Simulation summary

Hg₃Se₂Te (space group Pmm2, #25) by Stillinger-Weber (force field) => bulk modulus 48 GPa